First-principles data

Q: What does RPBE give for Ni substituting for Ru at the Σ3 (112)[11̄0] symmetric tilt grain boundary in CsCl-type RuAl (areal solute density 1.15 atoms/nm²) (remark: not checked against measurements; the solute's site lies off the boundary plane)?
A: The segregation energy from the same sort of site in bulk RuAl (negative if bound) (most stable site) is -0.01 eV.